First-principles data

Compound  System  Theory  Remark  Result
clean Si(001)-(2×1) apart from the reaction site  reaction BH2* → BH* + H* (decomposition of an adsorbed fragment; the group's H moves to a surface Si atom that is three or more bonds from its site, and its B atom bonds to a surface Si atom that is two bonds from its site) at the two atoms of one dimer (Si-BH2 and Si-H), 2.36 nm² supercell  r2SCAN+rVV10  a bare dimer is flat rather than buckled in some state; the surface rearranged as it relaxed  zero-point correction to the reaction energy 0.01 eV
2×1 reconstruction of the clean Si(001) surface  reaction SiH3Cl(g) → SiH2Cl* + H* (dissociative adsorption; SiH2Cl goes to the Ge atom and H to the Si atom) at neighbouring atoms of two dimers in one row (bare Si and bare Ge), 2.36 nm² supercell  r2SCAN+rVV10  a state with two lone dangling bonds may have a lower, spin-polarized form  zero-point correction to the reaction energy (from the separated reactants to the product) 0.04 eV
α-cristobalite SiO2(101) with 4.9 single silanols per nm²  reaction O-SiHMe2* + H → O-SiMe2* + H2 (hydrogen abstraction by a radical; following O-H* + SiH2Me2 → O-SiHMe2* + H2; the grafted Si is bonded to one O of the surface), 1.63 nm² cell  r2SCAN+rVV10  -  zero-point correction to the reaction energy (from the separated reactants to the separated products) 0.01 eV